Calculated properties

* α-Al₂O₃ (space group R3̄c, rhombohedral), complex of an O vacancy and Al-site Mg, charge 0, spin 1/2, about C1 symmetry, nucleus: Al with 5 O at 1.84 to 1.96 Å, with the most spin: HSE06 (remark: the isotropic part lacks core polarization) smallest-magnitude principal component of A(²⁷Al) 181 MHz, intermediate-magnitude principal value of the ²⁷Al hyperfine tensor 181 MHz, aluminum-27 A-tensor principal value with the largest magnitude 230 MHz